{"formula": "gaseous N2O", "case": "name: nitrous oxide", "xc": "ωB97M-V//ωB97X-D3(BJ)", "change in the cation's energy on relaxing from the neutral's geometry [eV]": -0.01}
{"formula": "Ni3Si2", "sg": "Cmcm", "xc": "rev-vdW-DF2", "highest phonon frequency, without LO-TO splitting [cm-1]": 436, "zero-point energy [eV/atom]": 0.043, "vibrational entropy at 298 K per mole of formula units [J/(mol K)]": 132.6}
{"formula": "bond scission of adsorbed Al(CH3)3Br that gives Al(CH3)3* and Br* on molybdenum (110)", "xc": "RPBE//rev-vdW-DF2", "remark": "this method puts whole depositions too far uphill; an adsorbate has partly split; a pose with a barely broken bond is lower", "reaction energy (each species adsorbed separately) [eV]": -0.75}
{"formula": "Se⁺ + S + 2e⁻ channel of gas-phase SeS electron ionization", "xc": "CCSD(T)//ωB97X-D3(BJ)", "remark": "not checked against measurements", "thermochemical threshold energy at 0 K [eV]": 13.27}
{"formula": "CaIrSn2", "sg": "Cmcm", "case": "r2SCAN structure, axes a < c < b", "xc": "PBEsol + Boltzmann transport with a constant mean free path", "remark": "the same calculation in r2SCAN missed its lab check", "ordinary weak-field Hall coefficient at 295 K (negative if electron-like) (field along a) [×10⁻¹⁰ m³/C]": 0.287, "ordinary weak-field Hall coefficient at 295 K (negative if electron-like) (field along b) [×10⁻¹⁰ m³/C]": 7.98, "ordinary weak-field Hall coefficient at 295 K (negative if electron-like) (field along c) [×10⁻¹⁰ m³/C]": 2.81, "ordinary weak-field Hall coefficient at 295 K (negative if electron-like) (averaged over directions) [×10⁻¹⁰ m³/C]": 3.69}
{"formula": "VSi2", "sg": "P6222", "case": "free-standing 0.65 nm diameter [2-1-10] nanowire, 12 atoms per repeat, as V4Si8", "xc": "r2SCAN", "remark": "partly reconstructed from the ideal cut; magnetic here, unlike the bulk, perhaps spuriously; functionals differ widely on its moments", "largest atomic magnetic moment [μB]": 1.56, "lowest atomic magnetic moment (negative if opposed to the largest) [μB]": -1.14, "net sum of the atomic magnetic moments (per 12-atom cell) [μB]": 0.77}
{"formula": "interstitial Cu at the Σ7 (321)[-111] symmetric tilt grain boundary in diamond-cubic Si", "case": "charge 0, one solute atom per 1.66 nm²", "xc": "r2SCAN", "remark": "not checked against measurements", "segregation energy from an interstitial site in bulk Si (negative if bound) (most stable site) [eV]": -0.70}
{"formula": "adsorbed HCl on Al-terminated Al3Ti(110)", "xc": "detailed balance with unit sticking on optB88-vdW//rev-vdW-DF2", "remark": "the same calculation in rev-vdW-DF2 missed its lab check on binding energies", "log10 of the desorption rate constant in s⁻¹ (200 °C)": 11.0, "log10 of the desorption rate constant in s⁻¹ (300 °C)": 11.4, "log10 of the desorption rate constant in s⁻¹ (400 °C)": 11.7}
{"formula": "amorphous indium gallium zinc oxide with an atomic ratio of In:Ga:Zn = 5:1:6", "case": "Zn atom (bonded to 4 O at 1.92 to 2.03 Å), defect-free, melt-quenched sample 4", "xc": "HSE06 on r2SCAN geometries", "remark": "such values missed their lab check; a learned potential made the glass", "quadrupole coupling C_Q of ⁶⁷Zn [MHz]": 16.2}
{"formula": "buckled-dimer Si0.5Ge0.5(100)p(2×2) surface without adsorbates", "case": "surface Ge atom (bonded to 3 Si, and to Si of the adsorbate; 0.4 Å below the adsorbate-free surface's top heavy atom) beside reacted SiMe2(NMe2)2 (split into C4H12NSi (on Ge and Si) and C2H6N (on Si)), surface concentration Γ = 0.82 nm⁻²", "xc": "PBEsol ΔSCF on r2SCAN+rVV10 geometries", "remark": "its lab check passed, but had no case like this; one random arrangement of the alloy; a 3p hole stands in for the 3d one; other products may be lower", "core-level Ge 3d5/2 binding energy (from the vacuum level of the adsorbate-free surface, calibrated to one measured line) [eV]": 34.04, "core-level Ge 3d5/2 binding-energy shift (relative to the substrate's own line) [eV]": 0.11}
{"formula": "amorphous indium gallium zinc oxide with an atomic ratio of In:Ga:Zn = 1:1:2", "case": "O vacancy (charge +1; the missing O was bonded to 2 Ga and 1 Zn; nearest metals Ga at 1.5 Å, Ga at 1.8 Å, Zn at 2.0 Å, In at 3.2 Å and Zn at 3.2 Å)", "xc": "HSE06 on r2SCAN geometries", "remark": "not checked against measurements; a learned potential made the glass; the structure isn't a minimum in HSE06; this form is never the stable one in HSE06", "standard deviation of the whole ESR pattern from In, Ga and H hyperfine splittings [mT]": 50.6, "standard deviation of the whole ESR pattern from In, Ga and H hyperfine splittings (without the nucleus that adds most) [mT]": 17.2, "participation ratio of the spin (as a share of a cell of about 160 atoms)": 0.050}
{"formula": "Al(NMe2)3 adsorbed on bare C54-TiSi2(001)", "case": "adsorbed as the whole molecule, 0.64 per square nanometre", "xc": "r2SCAN+rVV10", "remark": "the thin slab distorts; the surface is metastable, as it has a lower form", "largest change in C-H bond length on adsorption [Å]": 0.019}
{"formula": "lone manganese (Mn) atom on free-standing pristine graphene, lattice stretched 4% in both in-plane directions", "case": "adsorption minimum, periodically repeated 72-atom sheet", "xc": "r2SCAN+rVV10", "work function (on the atom's side) [eV]": 3.94}
{"formula": "4H-SiC", "sg": "P63mc", "case": "interstitial Co, 4H polytype, charge 0, spin 1/2, about Cs symmetry, nucleus: C with 4 Si at 1.88 to 1.89 Å, 4.76 Å from the atom with the most spin, mean of 2 alike", "xc": "r2SCAN on HSE06 geometries", "remark": "this charge is never the stable one; in a test radical the isotropic part was over 25% off the all-electron value", "isotropic ¹³C hyperfine coupling a [MHz]": 6.33, "axial ¹³C hyperfine coupling b (A∥ = a + 2b) [MHz]": 1.39}
{"formula": "gas-phase reaction N(CH3)3 → CH3N(CH2)CH3 + H", "xc": "CCSD(T)//PBE0-D3(BJ)", "remark": "not checked against measurements", "reaction enthalpy at 298 K [kJ/mol]": 387.1}
{"formula": "hexagonal SiC (4H, P6₃mc) with 1.3×10²¹ Ge atoms/cm³ occupying 2.78% of the C positions", "case": "r2SCAN cell dimensions of the dopant-free crystal, periodic neutral dopants, k site 4-fold coordinated by Si, local point group 3m, spin-orbit effects excluded", "xc": "HSE06 on r2SCAN geometries", "remark": "not checked against measurements; another form is close in energy, and other methods may prefer it; the valence band edge is ill-defined", "calculated mean energy of the second-lowest Ge p level in the gap (above the valence band edge) [eV]": 0.580, "calculated bottom of the second-lowest Ge p level in the gap (above the valence band edge) [eV]": 0.490, "calculated top of the second-lowest Ge p level in the gap (above the valence band edge) [eV]": 0.710, "filling of the second-lowest Ge p level in the gap [%]": 100, "share on Ge of the second-lowest Ge p level in the gap [%]": 27}
{"formula": "α-cristobalite SiO2(101) slab bearing 4.9 single silanols (≡Si-OH) per square nanometer of surface", "case": "band of the bend of OH bonded to Si (the 3rd highest in wavenumber of 3 such; 3 modes per cell) at the reacting site before the step Hf-O-H* + HfCl4 → Hf-O-HfCl3* + HCl (earlier: HfCl4 binds at O-H and loses Cl as HCl, then H2O replaces the grafted group's Cl with OH, releasing HCl (three times)), computational cell 1.6 nm² in area", "xc": "PBEsol", "remark": "not checked against measurements; less sure, as it couples to atoms that were held; rough, from few k-points", "infrared intensity (per cell, summed over both in-plane directions) [km/mol]": 91}
{"formula": "H-decorated O vacancy near the interface of amorphous Al2O3 on amorphous InGaZn4O7", "case": "1.0 Å into the a-InGaZn4O7 from interface 1", "xc": "HSE06", "remark": "one site in one model; a lower structure may be missing; not checked against measurements", "binding energy (positive if bound) relative to a free H atom (Fermi level at the CBM of amorphous InGaZn4O7) [eV]": 2.65}
{"formula": "m-HfO2", "case": "substitutional Be impurity at the Hf site, q = -2, Be relaxed off-site to a vacancy–interstitial-like geometry, no electron–phonon scattering, defect density 1e20 cm⁻³, isotropic average", "xc": "PBEsol (partly with r2SCAN force constants) + T-matrix and Boltzmann transport", "remark": "the same calculation in r2SCAN missed its lab check on dopants that give free carriers; the defect's scattering is probably a little low; the host's anharmonic force constants fit less well than usual", "reduction of the lattice thermal conductivity at 300 K [%]": 25, "added thermal resistivity at 300 K [m K/kW]": 26}
{"formula": "amorphous indium gallium zinc oxide with an atomic ratio of In:Ga:Zn = 3:2:1", "case": "In atom (bonded to 5 O; 3.96 Å from the defect) at an O vacancy holding one H (charge -1; as H on metal; the missing O was bonded to 2 In, 1 Ga and 1 Zn; nearest metals Ga at 2.1 Å, In at 2.1 Å, Zn at 2.4 Å, In at 2.5 Å and In at 3.6 Å)", "xc": "LAK on r2SCAN geometries", "remark": "such values missed their lab check, which had only other elements; a learned potential made the glass; metals trap two of the electrons, and in HSE06 such forms are almost never as stable as charge +1; includes a lasting rearrangement of the glass", "quadrupole coupling C_Q of ¹¹⁵In [MHz]": 235}
{"formula": "m-ZrO2(-111), initially bare, θ(HBr) = 6.8 nm⁻²", "case": "reaction HBr(g) → HBr(surface, split or whole), periodic surface cell, 1.33 nm² in area", "xc": "r2SCAN+rVV10", "remark": "not checked against measurements; a rebuilt layer, which a real surface needn't reach", "mean reaction energy (from zero up to this coverage) [eV]": -1.47, "mean reaction energy (from 5.3 per nm² up to this coverage) [eV]": -0.54}
{"formula": "AlN(10-10) surface with every top-layer Al capped by one NH2 and every top-layer N capped by one H", "case": "reaction N-H* + N-AlCl2* → (N)2AlCl* + HCl (later ligand exchange; following N-H* + AlCl3 → N-AlCl2* + HCl; the grafted Al is bonded to one N and two NH2 of the surface), slab model with a 0.93 nm² lateral cell", "xc": "HSE06-D3(BJ)//r2SCAN+rVV10", "remark": "not checked against measurements; may be largely strain; other bonds change too", "reaction energy (to the separated products) [eV]": 3.25, "reaction energy (to the adsorbed products, before desorption) [eV]": 1.58, "desorption energy of the gaseous product [eV]": 1.67}
{"formula": "LiF(100)", "case": "reaction Li* + F* + SiI4(g) → LiI* + SiFI3(g) at a top Li atom (originally bonded to 5 F), periodic surface cell, 1.18 nm² in area", "xc": "ωB97M-V//r2SCAN+rVV10", "remark": "not checked against measurements", "reaction energy of the ligand's uptake [eV]": -0.16}
{"formula": "isolated V atom on a suspended pristine InSe monolayer", "xc": "rev-vdW-DF2 on r2SCAN+rVV10 geometries", "remark": "not checked against measurements; a trap on the path costs more to leave; the highest hop lies on one face, not in the crossing", "barrier to pass through the sheet from where it lands [eV]": 0.20}
{"formula": "gaseous Si(NHtBu)", "case": "name: (tert-butylamido)silicon", "xc": "ωB97M-V without VV10//ωB97X-D3(BJ)", "remark": "not checked against measurements", "mean static electronic polarizability [Å³]": 14.5}
{"formula": "amorphous indium gallium oxide with an atomic In:Ga ratio of 1:1", "case": "O atom (bonded to 1 In and 2 Ga; 2.25 Å from the defect) at interstitial H (charge -1; as H on metal; nearest metals Ga at 1.7 Å, Ga at 2.2 Å, In at 2.3 Å, In at 2.9 Å and Ga at 3.1 Å)", "xc": "LAK on r2SCAN geometries", "remark": "such values missed their lab check; a learned potential made the glass; usually not the lowest form at this charge; includes a lasting rearrangement of the glass", "quadrupole coupling C_Q of ¹⁷O [MHz]": 5.54}
{"formula": "rutile-structured TiO2 with La-for-Ti and Cl-for-O substitutions (2 and 2, respectively, per 8-f.u. supercell)", "case": "lowest-energy arrangement identified, zero stress, space group P1, ideal rutile cell setting with a ≤ b", "xc": "PBEsol", "remark": "the same calculation in r2SCAN+rVV10 missed its lab check; the rutile cell is probably only metastable; the rutile cell is partly reconstructed; undoped rutile TiO2 comes out much too soft", "soft-mode frequency along a [cm-1]": 122, "soft-mode frequency along b [cm-1]": 122, "soft-mode frequency along c [cm-1]": 139, "soft-mode share of the ionic permittivity along a": 0.15, "soft-mode share of the ionic permittivity along b": 0.16, "soft-mode share of the ionic permittivity along c": 0.11}
{"formula": "bare Cu(111) versus amorphous SiO2 with 4.1 OH per nm²", "case": "initial uptake of HfI4 after the inhibitor pyridine (100 Pa; a layer with a one-molecule gap in each cell wherever it stays), precursor at 10 Pa", "xc": "transition-state theory on r2SCAN+rVV10 (no better than guessing on published processes)", "remark": "this method missed its lab check on sticking probabilities; first steps on ideal surfaces, not a film's selectivity; one patch of a glass that a learned potential made; the reference surface relaxed to a lower form; the slab has a lower form; this approach missed its lab check on selectivity; uptake on Cu(111) may be too low", "log10 of the uptake rate on Cu(111) over that on SiO2 (150 °C)": 0.0, "log10 of the uptake rate on Cu(111) over that on SiO2 (350 °C)": 0.0}
{"formula": "the reaction BHBr2* → BHBr* + Br* on W(110)", "xc": "rev-vdW-DF2", "Br-B distance in the transition state (breaking bond) [Å]": 2.25, "magnitude of the transition state's imaginary frequency (rigid slab) [cm-1]": 66, "net Bader charge on the adsorbate in the transition state [e]": -0.86, "zero-point correction to the forward barrier [eV]": -0.01}
{"formula": "gas-phase reaction Si(NMe2)3(OEt) → Si(NMe2)2(OEt) + NMe2", "xc": "a collision-limit estimate on r2SCAN-D4//PBE0-D3(BJ)", "remark": "not checked against measurements", "log10 of an upper bound on the high-pressure rate constant in s⁻¹ (200 °C)": -21.1, "log10 of an upper bound on the high-pressure rate constant in s⁻¹ (300 °C)": -13.8, "log10 of an upper bound on the high-pressure rate constant in s⁻¹ (400 °C)": -8.7}
{"formula": "Si(110)–SiO2 interface", "case": "Si dangling bond (backed by three Si, a centre of the Pb family) (charge 0; spin moment 1 μB; 0.8 Å into the Si from the interface; nearest its centre are Si at 0.0 Å, Si at 2.3 Å and Si at 2.3 Å) in a stack", "xc": "PBEsol on HSE06 geometries", "remark": "atoms' shifts narrowly missed their lab check; one small model of the interface", "initial-state Si 2p binding-energy shift caused by the defect (mean over 6 atoms 3.8 Å from the defect's centre) [eV]": 0.01, "initial-state O 1s binding-energy shift caused by the defect (one atom 3.9 Å from the defect's centre) [eV]": -0.01, "initial-state Si 2p binding-energy shift caused by the defect (one atom 3.9 Å from the defect's centre) [eV]": 0.00}
{"formula": "clean (0001) surface of ruthenium", "case": "reaction HfCp(NMe2)3 → Hf(C5H5)(NMe2)2* + NMe2* (HfCp(NMe2)3 = (cyclopentadienyl)tris(dimethylamido)hafnium) at a full inhibitor layer of butylphosphonic acid (bound by BuPO3H2 → PC4H10O3* + ½ H2; 5.7 per nm²), 1.57 nm² of surface per supercell", "xc": "optB88-vdW//r2SCAN+rVV10", "remark": "not checked against measurements; a surface atom is drawn up, over an unknown barrier; the reference layer relaxed to a lower form; the top may be a constrained point on the way into the layer", "transition-state energy (relative to the separated reactants) [eV]": 5.62, "shift of the transition-state energy by the inhibitor (inhibited less uninhibited surface, each at its best site) [eV]": 7.33}